Relaxed structures from a DFT study of these cases:
- a Si vacancy with added 4 H near the interface of SiO2 on Si0.75Ge0.25(001) strained to Si
- a Si vacancy near the interface of SiO2 on Si0.75Ge0.25(001) strained to Si

They can include metastable forms and reference structures, such as a clean host or a free molecule. Learned potentials proposed many of the starting structures, and made any amorphous part.

A periodic cell (Ge20H10O69Si112, charge +2), relaxed in r2SCAN:
211
Lattice="10.8886 0 0 0 10.8886 0 0.5327 0.1803 30.2467" pbc="T T T"
O 2.833 8.199 0.14
O 8.353 2.712 0.239
Si 4.417 4.117 0.612
Si 1.671 7.106 0.559
Si 3.954 9.322 0.6
Si 1.293 1.273 0.68
Si 7.271 1.569 0.732
Si 7.47 7.372 0.725
Si 9.155 9.1 0.712
Si 9.47 3.783 0.81
Si 2.829 5.42 1.823
Si 2.846 0.041 1.946
Si 8.342 5.527 1.943
Si 0.114 8.21 1.938
Si 5.604 8.203 1.911
Si 5.705 2.774 2.03
Si 8.316 10.85 2.067
Si 0.081 2.616 2.155
Si 4.225 6.779 3.222
Si 4.238 1.406 3.289
Si 1.529 4.075 3.292
Si 9.729 6.809 3.341
Si 1.491 9.557 3.311
Si 7.023 4.154 3.366
Si 6.877 9.55 3.372
Si 9.64 1.282 3.481
Si 2.898 8.175 4.625
Si 2.905 2.761 4.684
Si 8.34 2.763 4.748
Ge 0.17 5.415 4.731
Ge 5.556 5.452 4.713
Si 8.328 8.189 4.674
Ge 0.151 10.826 4.812
Ge 5.535 10.914 4.753
Ge 1.548 1.396 6.117
Ge 6.955 1.415 6.132
Si 4.222 4.079 6.124
Si 9.696 4.064 6.141
Ge 1.572 6.832 6.098
Ge 6.979 6.839 6.101
Si 4.182 9.506 6.101
Si 9.639 9.476 6.153
Si 0.16 2.735 7.523
Si 5.578 2.754 7.522
Si 2.904 5.439 7.522
Si 8.333 5.431 7.486
Si 0.154 8.152 7.494
Si 5.585 8.198 7.483
Si 2.877 10.875 7.503
Si 8.325 10.895 7.498
Si 4.205 1.391 8.845
Si 9.683 6.79 8.837
Si 1.513 9.509 8.847
Si 6.921 9.573 8.84
Si 9.666 1.379 8.865
Si 1.536 4.073 8.872
Si 6.993 4.074 8.861
Si 4.254 6.845 8.865
Si 8.361 8.229 10.141
Si 2.901 8.198 10.232
Ge 11.032 10.876 10.233
Si 2.907 2.744 10.255
Si 8.313 2.713 10.261
Ge 5.6 5.391 10.27
Ge 11.031 5.418 10.252
Ge 5.54 10.922 10.257
Ge 6.84 7.046 11.504
Ge 1.57 1.347 11.642
Si 9.704 4.012 11.646
Ge 1.577 6.796 11.616
Si 9.628 9.527 11.596
Ge 6.909 1.41 11.7
Si 4.237 4.061 11.7
Si 4.168 9.583 11.661
H 8.096 6.552 12.863
Si 11.041 8.179 12.873
Si 11.064 2.652 13.022
Si 5.529 8.272 13.045
Si 8.24 10.816 12.985
Si 2.929 5.435 13.058
Si 2.866 10.903 13.14
Si 5.553 2.771 13.167
Si 8.582 5.159 13.338
H 10.214 7.308 13.739
Si 9.604 1.28 14.263
Si 1.575 4.013 14.348
Si 1.414 9.451 14.318
H 9.664 5.522 14.406
Si 4.265 6.87 14.392
Si 6.897 9.542 14.448
Si 4.185 1.419 14.558
Si 6.938 4.101 14.584
H 9.078 7.298 15.419
Si 10.87 10.741 15.618
Si 8.364 2.613 15.739
Si 2.793 8.167 15.688
Ge 11.162 5.223 15.866
Ge 5.77 5.764 15.891
Ge 5.57 10.915 15.939
Si 3.035 2.971 15.99
Si 8.153 8.304 16.008
O 1.054 0.905 16.283
Si 10.047 3.547 17.071
Si 4.19 4.63 17.128
Si 1.79 6.619 17.129
Si 3.912 9.627 17.104
Si 7.271 1.177 17.212
Si 9.394 9.813 17.207
Si 0.823 1.951 17.5
O 2.321 2.596 17.465
O 2.99 5.633 17.646
Ge 6.839 7.203 17.621
H 2.959 10.58 17.733
O 8.377 10.986 17.753
O 4.98 4.042 18.413
H 9.623 3.981 18.411
O 1.048 7.247 18.416
O 6.738 2.065 18.456
O 9.989 9.026 18.509
Si 5.227 8.581 18.681
O 0.359 1.119 18.794
Si 6.284 3.449 19.165
O 7.524 4.505 19.175
O 9.555 6.454 19.19
Si 10.609 7.699 19.222
Si 7.986 6.051 19.444
O 5.861 9.867 19.486
O 4.604 7.569 19.803
Si 10.947 1.2 20.394
O 9.353 1.143 20.722
O 5.832 3.128 20.656
O 11.054 8.123 20.709
O 0.684 2.599 20.866
O 7.747 6.355 21.02
Si 5.626 10.41 21.009
O 0.734 10.758 21.034
O 4.652 0.801 21.075
O 3.252 2.98 21.265
Si 4.5 7.681 21.429
Si 4.704 2.357 21.523
O 1.572 4.97 21.64
O 7.059 10.861 21.566
Si 10.958 9.423 21.682
Si 1.767 3.35 21.802
O 2.983 7.296 21.811
O 4.927 9.196 21.833
Si 8.607 0.241 21.864
O 9.379 9.707 21.923
O 5.48 6.645 22.171
Si 6.979 6.118 22.444
Si 2.296 6.059 22.599
O 6.988 4.556 22.88
O 5.203 2.542 23.049
O 0.818 9.126 23.069
O 8.728 0.999 23.274
O 1.479 2.814 23.292
O 3.464 5.231 23.354
O 7.617 6.991 23.643
O 1.302 6.635 23.725
Si 6.213 3.516 23.868
H 1.938 3.2 24.046
Si 0.633 8.016 24.23
O 9.967 7.732 24.443
Si 8.091 1.216 24.737
O 7.215 2.578 24.713
O 5.358 4.402 24.918
Si 3.919 5.125 24.892
Si 8.546 7.221 24.949
O 7.19 10.801 25.131
O 2.763 4.186 25.543
O 4.019 6.587 25.559
O 1.281 8.538 25.597
O 8.703 5.809 25.746
O 9.324 1.424 25.762
O 7.958 8.37 25.934
O 5.437 8.838 25.933
H 2.769 10.558 25.985
Si 6.881 9.563 26.14
O 0.754 2.695 26.383
Si 4.538 7.678 26.641
Si 2.123 9.425 26.654
Si 2.031 3.569 26.839
Si 10.155 2.241 26.871
O 9.354 3.613 27.221
Si 8.959 5.189 27.217
O 3.256 8.429 27.29
O 3.1 2.62 27.593
O 6.928 10.2 27.638
O 5.265 4.175 27.653
O 1.631 4.804 27.794
O 5.402 6.855 27.752
O 1.125 9.996 27.798
O 10.169 6.04 27.92
O 5.376 1.471 27.958
O 10.355 1.214 28.12
O 7.597 5.36 28.066
Si 4.559 2.834 28.242
Si 6.013 5.464 28.315
Si 6.16 0.256 28.695
Si 0.582 5.553 28.756
Si 11.025 10.785 28.794
O 9.915 9.748 29.387
O 1.383 6.761 29.483
H 7.72 7.314 29.54
O 5.112 10.222 29.523
O 7.231 0.952 29.684
O 4.422 3.12 29.84
O 10.946 4.481 29.842
H 2.346 2.378 29.92
O 5.76 5.388 29.928
O 0.926 0.337 30.139

A periodic cell (Ge20H10O69Si112), relaxed in r2SCAN:
211
Lattice="10.8886 0 0 0 10.8886 0 0.5327 0.1803 30.2467" pbc="T T T"
O 2.808 8.213 0.137
O 8.321 2.722 0.228
Si 4.378 4.121 0.621
Si 1.65 7.119 0.581
Si 3.931 9.332 0.613
Si 1.266 1.29 0.696
Si 7.243 1.578 0.74
Si 7.436 7.391 0.747
Si 9.13 9.109 0.734
Si 9.431 3.792 0.826
Si 2.796 5.43 1.833
Si 2.819 0.056 1.949
Si 8.305 5.535 1.948
Si 0.086 8.217 1.949
Si 5.567 8.219 1.931
Si 5.67 2.78 2.028
Si 8.281 10.865 2.075
Si 10.924 2.624 2.166
Si 4.187 6.793 3.246
Si 4.202 1.422 3.303
Si 1.48 4.095 3.305
Si 9.687 6.819 3.349
Si 1.458 9.572 3.324
Si 6.981 4.165 3.377
Si 6.836 9.574 3.388
Si 9.598 1.294 3.504
Si 2.855 8.193 4.64
Si 2.86 2.782 4.683
Ge 0.12 5.437 4.747
Ge 5.518 5.463 4.725
Si 8.284 8.202 4.674
Ge 5.491 0.045 4.77
Si 8.293 2.774 4.763
Ge 0.112 10.838 4.822
Ge 1.505 1.422 6.124
Si 4.167 4.099 6.133
Ge 1.517 6.861 6.119
Ge 6.933 6.865 6.114
Si 4.137 9.528 6.124
Ge 6.908 1.433 6.161
Si 9.638 4.087 6.161
Si 9.591 9.484 6.156
Si 5.518 2.783 7.532
Si 11 2.756 7.525
Si 2.851 5.468 7.522
Si 8.277 5.46 7.505
Si 5.537 8.219 7.496
Si 10.982 8.184 7.52
Si 2.826 10.908 7.514
Si 8.271 10.884 7.505
Si 9.615 1.377 8.844
Si 4.163 1.409 8.868
Si 1.494 4.092 8.879
Si 6.901 4.127 8.878
Si 9.633 6.814 8.868
Si 4.199 6.861 8.871
Si 1.45 9.563 8.87
Si 6.9 9.551 8.881
Si 8.255 2.731 10.19
Si 2.847 8.239 10.215
Si 8.281 8.183 10.216
Si 2.86 2.772 10.274
Ge 10.98 5.421 10.259
Ge 5.532 5.484 10.3
Ge 5.506 10.929 10.256
Ge 10.972 10.933 10.277
Si 9.607 3.998 11.594
Ge 1.534 6.833 11.605
Si 9.574 9.54 11.61
Ge 1.504 1.431 11.706
Ge 6.86 1.47 11.666
Si 4.163 4.12 11.719
Ge 6.961 6.86 11.709
Si 4.132 9.593 11.662
Si 11.044 8.24 12.882
Si 8.25 5.278 12.971
Si 5.51 8.268 12.996
Si 8.21 10.906 12.951
Si 10.992 2.795 13.069
Si 2.847 5.496 13.108
Si 2.84 10.945 13.136
Si 5.495 2.816 13.154
H 9.308 5.947 13.755
H 10.275 7.358 13.787
Si 9.614 1.303 14.261
Si 1.466 9.449 14.34
Si 6.706 9.756 14.332
Si 4.264 6.91 14.413
Si 4.057 1.555 14.543
Si 6.957 4.095 14.526
Si 1.329 4.295 14.488
H 8.538 7.356 14.837
H 7.514 8.953 15.274
Si 10.887 10.723 15.585
Si 8.377 2.611 15.743
Si 2.791 8.132 15.777
Ge 5.448 0.174 15.896
Si 2.9 3.137 15.934
Ge 5.813 5.764 15.855
Ge 10.904 5.573 16.17
Si 9.091 7.386 16.197
O 1.06 0.837 16.34
Si 7.319 1.04 17.139
Si 10.043 3.565 17.094
Si 4.257 4.617 17.11
Si 9.515 9.546 17.112
Si 4.033 9.569 17.109
Si 1.858 6.564 17.316
O 2.284 2.655 17.432
Si 0.807 1.969 17.47
O 8.278 10.61 17.461
Ge 7.135 7.035 17.565
O 3.121 5.619 17.786
H 3.142 10.384 17.988
O 5.142 3.849 18.25
O 6.932 1.88 18.5
H 9.6 3.738 18.491
O 1.212 7.253 18.649
Si 5.527 8.546 18.572
O 10.082 8.997 18.571
O 0.358 1.16 18.8
Si 6.396 3.291 19.113
O 7.618 4.36 19.263
O 9.66 6.401 19.297
Si 10.692 7.674 19.326
O 6.025 9.858 19.446
Si 8.081 5.92 19.482
O 4.883 7.513 19.693
Si 10.926 1.227 20.378
O 5.825 3.037 20.587
O 9.327 1.165 20.706
O 11.042 8.133 20.835
O 0.649 2.617 20.896
Si 5.664 10.39 20.942
O 4.626 0.737 21.007
O 7.843 6.241 21.066
O 0.701 10.793 21.055
O 3.243 2.935 21.237
Si 4.62 7.628 21.295
Si 4.696 2.293 21.46
O 1.604 4.972 21.591
O 3.083 7.242 21.618
O 7.031 10.918 21.598
O 4.984 9.148 21.739
Si 10.927 9.475 21.731
Si 1.773 3.353 21.783
Si 8.585 0.289 21.862
O 9.343 9.751 21.955
O 5.539 6.607 22.134
Si 7.018 6.053 22.447
Si 2.354 6.089 22.49
O 6.973 4.497 22.907
O 5.191 2.482 22.995
O 0.765 9.234 23.147
O 8.721 1.061 23.267
O 1.5 2.857 23.292
O 3.48 5.264 23.314
O 1.378 6.733 23.596
O 7.627 6.935 23.662
Si 6.162 3.456 23.857
H 1.934 3.286 24.037
Si 0.646 8.028 24.215
O 10.001 7.643 24.438
Si 8.083 1.215 24.737
O 7.145 2.532 24.744
O 5.283 4.327 24.899
Si 3.892 5.133 24.86
Si 8.563 7.182 24.956
O 7.227 10.767 25.116
O 2.69 4.253 25.515
O 4.045 6.585 25.539
O 1.284 8.481 25.614
O 9.314 1.443 25.758
O 8.692 5.78 25.769
O 7.992 8.355 25.929
O 5.465 8.82 25.922
H 2.737 10.532 25.975
Si 6.907 9.546 26.14
O 0.743 2.709 26.386
Si 4.557 7.668 26.631
Si 2.115 9.394 26.661
Si 2.019 3.591 26.829
Si 10.15 2.238 26.881
Si 8.96 5.179 27.247
O 9.345 3.601 27.251
O 3.276 8.42 27.278
O 3.122 2.643 27.527
O 5.3 4.165 27.646
O 6.925 10.2 27.63
O 5.417 6.843 27.739
O 1.632 4.797 27.823
O 1.116 9.963 27.803
O 10.179 6.037 27.915
O 5.359 1.46 27.958
O 10.359 1.188 28.102
O 7.607 5.363 28.105
Si 4.561 2.838 28.231
Si 6.019 5.459 28.333
Si 6.151 0.249 28.7
Si 0.578 5.554 28.781
Si 11.021 10.767 28.804
O 9.903 9.746 29.397
O 1.373 6.769 29.49
O 5.105 10.209 29.52
H 7.679 7.351 29.558
O 7.22 0.956 29.676
O 4.388 3.139 29.817
H 2.305 2.401 29.93
O 10.916 4.487 29.853
O 5.73 5.391 29.933
O 0.933 0.34 30.127

A periodic cell (Ge20H10O69Si112), relaxed in HSE06:
211
Lattice="10.8886 0 0 0 10.8886 0 0.5327 0.1803 30.2467" pbc="T T T"
O 2.827 8.193 0.162
O 8.332 2.713 0.261
Si 4.41 4.129 0.644
Si 1.668 7.101 0.597
Si 3.943 9.317 0.635
Si 1.286 1.275 0.713
Si 9.154 9.108 0.749
Si 7.255 1.57 0.765
Si 9.446 3.781 0.844
Si 7.465 7.381 0.77
Si 2.824 5.425 1.851
Si 5.59 8.205 1.941
Si 2.827 0.032 1.969
Si 5.687 2.772 2.048
Si 8.327 5.524 1.969
Si 0.105 8.204 1.959
Si 8.299 10.853 2.091
Si 0.058 2.611 2.174
Si 4.218 1.404 3.31
Si 1.512 4.074 3.309
Si 4.214 6.782 3.257
Si 1.477 9.548 3.339
Si 7.006 4.15 3.391
Si 9.711 6.807 3.36
Si 6.862 9.553 3.397
Si 9.622 1.28 3.511
Si 2.88 8.175 4.645
Si 2.886 2.761 4.692
Ge 0.149 5.415 4.743
Ge 5.541 5.447 4.734
Si 8.309 8.185 4.684
Si 8.32 2.758 4.766
Ge 0.132 10.819 4.829
Ge 5.514 10.915 4.771
Ge 1.532 1.397 6.13
Si 4.197 4.075 6.138
Ge 1.544 6.834 6.114
Ge 6.961 6.841 6.123
Si 4.163 9.505 6.123
Ge 6.936 1.411 6.158
Si 9.671 4.066 6.158
Si 9.616 9.467 6.165
Si 0.138 2.735 7.524
Si 5.551 2.757 7.53
Si 2.876 5.444 7.516
Si 8.311 5.429 7.502
Si 5.561 8.199 7.496
Si 11.011 8.154 7.511
Si 2.856 10.877 7.514
Si 8.299 10.872 7.509
Si 4.194 1.382 8.858
Si 9.647 1.364 8.85
Si 1.525 4.067 8.869
Si 6.951 4.083 8.874
Si 4.221 6.833 8.861
Si 9.659 6.791 8.858
Si 1.487 9.517 8.859
Si 6.925 9.535 8.87
Si 8.298 2.707 10.224
Ge 11.01 5.4 10.242
Si 2.879 8.202 10.222
Si 8.304 8.165 10.191
Ge 11.007 10.889 10.245
Si 2.892 2.744 10.253
Ge 5.568 5.446 10.257
Ge 5.536 10.907 10.253
Si 9.654 4.003 11.615
Ge 1.557 6.79 11.609
Si 9.601 9.515 11.582
Ge 1.546 1.372 11.663
Ge 6.901 1.415 11.689
Si 4.223 4.076 11.678
Ge 6.969 6.838 11.658
Si 4.17 9.564 11.66
Si 8.265 5.309 12.949
Si 11.055 8.22 12.857
Si 11.034 2.716 13.017
Si 5.549 8.232 12.982
Si 8.237 10.823 12.977
Si 5.534 2.783 13.146
Si 2.917 5.442 13.054
Si 2.887 10.918 13.123
H 9.194 6.082 13.792
H 10.247 7.406 13.787
Si 9.626 1.286 14.239
Si 1.464 9.453 14.295
Si 1.552 4.054 14.376
Si 4.271 6.885 14.37
Si 6.83 9.569 14.406
Si 6.977 4.118 14.478
Si 4.184 1.444 14.551
H 8.862 7.307 15.237
H 10.249 6.288 15.389
Si 10.899 10.728 15.565
Si 8.39 2.652 15.675
Si 2.801 8.144 15.701
Ge 5.791 5.738 15.823
Si 3.013 2.989 15.926
Si 8.068 8.329 15.937
Ge 5.568 10.951 15.908
Ge 0.322 5.274 15.97
O 1.077 0.818 16.333
Si 10.075 3.527 17.041
Si 7.322 1.185 17.147
Si 4.234 4.6 17.073
Si 3.935 9.631 17.081
Si 9.405 9.773 17.1
Si 1.873 6.551 17.183
O 2.305 2.616 17.411
Si 0.825 1.941 17.468
Ge 6.829 7.185 17.582
O 3.135 5.651 17.703
O 8.426 10.975 17.663
H 2.992 10.559 17.757
O 5.049 3.952 18.319
H 9.614 3.881 18.395
O 10.029 8.976 18.39
O 6.845 2.033 18.452
O 1.124 7.215 18.465
Si 5.238 8.572 18.656
O 0.404 1.168 18.822
Si 6.339 3.416 19.112
O 7.55 4.501 19.166
O 9.579 6.45 19.179
Si 10.642 7.69 19.166
Si 8.006 6.053 19.403
O 5.882 9.85 19.481
O 4.613 7.59 19.812
Si 10.957 1.233 20.394
O 5.844 3.12 20.603
O 9.362 1.175 20.73
O 11.035 8.162 20.659
O 0.678 2.618 20.924
O 4.652 0.806 21.043
O 7.76 6.347 20.992
Si 5.634 10.419 20.98
O 0.726 10.786 21.044
O 3.263 2.992 21.244
Si 4.525 7.708 21.425
Si 4.719 2.364 21.471
Si 10.94 9.44 21.642
O 7.055 10.894 21.55
O 1.596 4.981 21.668
Si 8.604 0.258 21.843
Si 1.793 3.362 21.814
O 3.015 7.311 21.831
O 4.937 9.225 21.835
O 9.362 9.72 21.889
O 5.518 6.694 22.184
Si 7.01 6.136 22.418
Si 2.317 6.081 22.609
O 6.98 4.579 22.878
O 5.214 2.554 23
O 0.785 9.13 23.034
O 8.726 0.976 23.275
O 1.549 2.824 23.312
O 3.476 5.258 23.378
O 7.686 6.984 23.62
O 1.312 6.663 23.722
Si 6.207 3.52 23.839
H 1.989 3.237 24.058
Si 0.648 8.048 24.218
O 9.999 7.754 24.508
Si 8.088 1.221 24.728
O 7.21 2.576 24.676
O 5.343 4.367 24.914
Si 3.926 5.124 24.911
Si 8.563 7.233 24.954
O 7.185 10.819 25.155
O 1.34 8.61 25.543
O 2.753 4.211 25.563
O 4.053 6.578 25.583
O 9.322 1.453 25.744
O 8.708 5.832 25.765
O 7.944 8.386 25.916
O 5.434 8.843 25.96
H 2.811 10.602 26.068
Si 6.874 9.577 26.158
O 0.757 2.699 26.399
Si 4.543 7.676 26.666
Si 2.137 9.446 26.67
Si 10.152 2.246 26.87
Si 2.029 3.577 26.858
O 9.355 3.621 27.213
Si 8.964 5.198 27.232
O 3.248 8.419 27.291
O 3.111 2.637 27.594
O 5.283 4.173 27.669
O 6.91 10.211 27.653
O 1.616 4.795 27.821
O 5.404 6.853 27.775
O 1.096 9.979 27.789
O 10.176 6.036 27.934
O 5.361 1.472 27.996
O 10.34 1.194 28.094
O 7.599 5.367 28.071
Si 4.561 2.845 28.268
Si 6.019 5.463 28.342
Si 6.149 0.256 28.731
Si 0.575 5.545 28.793
Si 11.017 10.782 28.801
O 9.918 9.757 29.417
O 1.385 6.741 29.516
H 7.72 7.325 29.583
O 5.109 10.215 29.551
O 7.221 0.953 29.707
O 4.406 3.151 29.85
O 10.915 4.477 29.862
O 5.766 5.384 29.946
H 2.37 2.391 29.981
O 0.945 0.365 30.106
